Simulation summary

## α-Ga₂O₃:Hf (R-3c) with Hf_Ga on 6.25% of Ga sites, 2.6×10²¹ cm⁻³, neutral dopants arranged periodically, fixed undoped r2SCAN cell, without spin-orbit interaction
TASK on r²SCAN geometries results
remark: the same calculation in HSE06 missed its lab check
calculated Δ(EC − EV) of the pristine host with the same density n of jellium-compensated electrons: -0.072 eV
electron effective mass from the plasma frequency (undoped host in jellium, same n): 0.537 m₀
unscreened ħω_p (undoped host, same electron count, jellium background): 2.58 eV

## cubic BN (F-43m) with Ge on 1.56% of the B sites (1.3×10²¹ cm⁻³), periodic array of neutral dopants, at the undoped r2SCAN lattice, no spin-orbit coupling
HSE06 on r²SCAN geometries results
remark: this method missed its lab check
calculated Δ(EC − EV) of the pristine host with the same density n of jellium-compensated electrons: -0.063 eV
electron effective mass from the plasma frequency (undoped host in jellium, same n): 0.400 m₀
unscreened ħω_p (undoped host, same electron count, jellium background): 2.14 eV

## GaSb (F-43m) with Si replacing 3.12% of the Ga atoms (5.5×10²⁰ cm⁻³), regular array of uncharged dopant atoms, r2SCAN+rVV10-optimized cell of the undoped host, spin-orbit effects omitted
LAK on r²SCAN geometries results
remark: the same calculation in HSE06 missed its lab check
calculated Δ(EC − EV) of the pristine host with the same density n of jellium-compensated electrons: -0.005 eV

## bulk BP (F-43m) in which Si substitutes for 3.12% of the B (N_Si = 1.3×10²¹ cm⁻³), neutral dopants arranged periodically, fixed undoped r2SCAN cell, without spin-orbit interaction
TASK on r²SCAN geometries results
remark: the same calculation in HSE06 missed its lab check
calculated Δ(EC − EV) of the pristine host with the same density n of jellium-compensated electrons: -0.019 eV
electron effective mass from the plasma frequency (undoped host in jellium, same n): 0.386 m₀
unscreened ħω_p (undoped host, same electron count, jellium background): 2.19 eV

## InAlP2 (P-4m2) with Cd on 6.25% of the In sites (6.8×10²⁰ cm⁻³), ordered alloy, periodic array of neutral dopants, at the undoped r2SCAN lattice, no spin-orbit coupling
HSE06 on r²SCAN geometries results
remark: this method missed its lab check
calculated shift in band-gap energy when the undoped host is given as many holes, balanced by a uniform negative background charge: -0.005 eV
hole optical mass in the jellium-doped pure host at equal carrier density: 0.621 m₀
ħω_p (unscreened, undoped host with jellium background, equal hole density): 1.23 eV

## Ce-doped ZnO (P63mc, 2.78% of Zn sites substituted, 1.2×10²¹ cm⁻³), neutral dopants repeated periodically, r2SCAN lattice constants of the undoped host, site symmetry m (Cs), SOC neglected
HSE06 on r²SCAN geometries results
remark: this method missed its lab check; another form is close in energy, and other methods may prefer it
calculated Δ(EC − EV) of the pristine host with the same density n of jellium-compensated electrons: -0.136 eV
blue shift of the absorption edge of the undoped host at the same electron concentration in jellium: 1.223 eV
electron effective mass from the plasma frequency (undoped host in jellium, same n): 0.437 m₀
unscreened ħω_p (undoped host, same electron count, jellium background): 1.93 eV

## BAs (F-43m) with Se on 1.56% of the As sites (5.7×10²⁰ cm⁻³), periodic array of neutral dopants, at the undoped r2SCAN lattice, no spin-orbit coupling
LAK on r²SCAN geometries results
remark: the same calculation in HSE06 missed its lab check
calculated Δ(EC − EV) of the pristine host with the same density n of jellium-compensated electrons: -0.004 eV
electron effective mass from the plasma frequency (undoped host in jellium, same n): 0.335 m₀
unscreened ħω_p (undoped host, same electron count, jellium background): 1.53 eV

## γ-InSe (R3m) with As on 3.12% of the Se sites (5.3×10²⁰ cm⁻³), bulk layered crystal, periodic array of neutral dopants, site beside 3 In (in its layer's lower half, along z), at the undoped r2SCAN+rVV10 lattice, site symmetry 3m, no spin-orbit coupling
LAK on r²SCAN+rVV10 geometries results
remark: the same calculation in HSE06 missed its lab check; another form is close in energy, and other methods may prefer it
calculated shift in band-gap energy when the undoped host is given as many holes, balanced by a uniform negative background charge: 0.011 eV
upward shift of the absorption onset energy (pristine host, same hole density, uniform neutralising background): 0.608 eV
hole optical mass in the jellium-doped pure host at equal carrier density: 0.562 m₀
ħω_p (unscreened, undoped host with jellium background, equal hole density): 1.14 eV

## GaSb (F-43m) with Se on 6.25% of the Sb sites (1.1×10²¹ cm⁻³), periodic array of neutral dopants, at the undoped r2SCAN+rVV10 lattice, no spin-orbit coupling
r²SCAN results
remark: the same calculation in HSE06 missed its lab check
calculated Δ(EC − EV) of the pristine host with the same density n of jellium-compensated electrons: 0.000 eV

## 2H-MoSe2 (P63/mmc) with Sb on 6.25% of the Se sites (2.0×10²¹ cm⁻³), bulk layered crystal, periodic array of neutral dopants, at the undoped r2SCAN+rVV10 lattice, no spin-orbit coupling
TASK on r²SCAN+rVV10 geometries results
remark: the same calculation in HSE06 missed its lab check
calculated shift in band-gap energy when the undoped host is given as many holes, balanced by a uniform negative background charge: 0.012 eV

## iodine-doped In₂O₃ (Ia-3) containing 4.8×10²⁰ cm⁻³ of substitutional I_O (1.04% of that sublattice), neutral dopants arranged periodically, fixed undoped r2SCAN cell, without spin-orbit interaction
TASK on r²SCAN geometries results
remark: the same calculation in HSE06 missed its lab check
calculated Δ(EC − EV) of the pristine host with the same density n of jellium-compensated electrons: -0.025 eV
blue shift of the absorption edge of the undoped host at the same electron concentration in jellium: 0.746 eV
electron effective mass from the plasma frequency (undoped host in jellium, same n): 0.344 m₀
unscreened ħω_p (undoped host, same electron count, jellium background): 1.38 eV

## Zn2SnO4 (P4122) with In on 3.12% of the Zn sites (7.7×10²⁰ cm⁻³), periodic array of neutral dopants, site beside 6 O, at the undoped r2SCAN lattice, site symmetry 2, no spin-orbit coupling
r²SCAN results
remark: the same calculation in HSE06 missed its lab check; another form is close in energy, and other methods may prefer it
calculated Δ(EC − EV) of the pristine host with the same density n of jellium-compensated electrons: -0.010 eV
blue shift of the absorption edge of the undoped host at the same electron concentration in jellium: 0.955 eV
electron effective mass from the plasma frequency (undoped host in jellium, same n): 0.398 m₀
unscreened ħω_p (undoped host, same electron count, jellium background): 1.63 eV

## C-doped InN (P63mc, 2.78% of In sites substituted, 8.9×10²⁰ cm⁻³), neutral dopants repeated periodically, r2SCAN lattice constants of the undoped host, site symmetry m (Cs), SOC neglected
HSE06 on r²SCAN geometries results
remark: this method missed its lab check
calculated Δ(EC − EV) of the pristine host with the same density n of jellium-compensated electrons: -0.088 eV
blue shift of the absorption edge of the undoped host at the same electron concentration in jellium: 1.678 eV
electron effective mass from the plasma frequency (undoped host in jellium, same n): 0.381 m₀
unscreened ħω_p (undoped host, same electron count, jellium background): 1.80 eV

## AlSb (F-43m) with Be on 3.12% of the Al sites (5.4×10²⁰ cm⁻³), periodic array of neutral dopants, at the undoped r2SCAN+rVV10 lattice, no spin-orbit coupling
LAK on r²SCAN geometries results
remark: the same calculation in HSE06 missed its lab check
calculated shift in band-gap energy when the undoped host is given as many holes, balanced by a uniform negative background charge: 0.014 eV
hole optical mass in the jellium-doped pure host at equal carrier density: 0.422 m₀
ħω_p (unscreened, undoped host with jellium background, equal hole density): 1.32 eV

## ZnTe (F-43m) with Na replacing 1.56% of the Zn atoms (2.8×10²⁰ cm⁻³), regular array of uncharged dopant atoms, r2SCAN+rVV10-optimized cell of the undoped host, spin-orbit effects omitted
LAK on r²SCAN geometries results
remark: the same calculation in HSE06 missed its lab check
calculated shift in band-gap energy when the undoped host is given as many holes, balanced by a uniform negative background charge: 0.001 eV
upward shift of the absorption onset energy (pristine host, same hole density, uniform neutralising background): 0.193 eV
hole optical mass in the jellium-doped pure host at equal carrier density: 0.518 m₀
ħω_p (unscreened, undoped host with jellium background, equal hole density): 0.860 eV

## cubic SrTiO3 (Pm-3m) with Ta on 6.25% of the Ti sites (1.0×10²¹ cm⁻³), periodic array of neutral dopants, at the undoped r2SCAN lattice, no spin-orbit coupling
TASK on r²SCAN geometries results
remark: the same calculation in HSE06 missed its lab check; forms that distort the whole host were lower
calculated Δ(EC − EV) of the pristine host with the same density n of jellium-compensated electrons: 0.101 eV
electron effective mass from the plasma frequency (undoped host in jellium, same n): 0.763 m₀
unscreened ħω_p (undoped host, same electron count, jellium background): 1.38 eV